First-principles data

r2SCAN+rVV10 gives Cs3(O2)2 (Fdd2) a NN O–O separation of 1.41 Å and a nearest-neighbour bond length d(Cs–O) of 2.90 Å.